Simulation summary

Crystal, Space group, Theory, Valence-band separation Ev1 − Ev2 [eV]
RbLi(NO3)2, "C2/c, #15", r2SCAN meta-GGA, 0.00
CaSc2Se4, "P2/m, #10", r²SCAN+rVV10, 0.03
CsRbZnSn, "P21/m, #11", r2SCAN meta-GGA, 0.53
K2BaCdBr6, "R3, #146", r²SCAN+rVV10, 0.00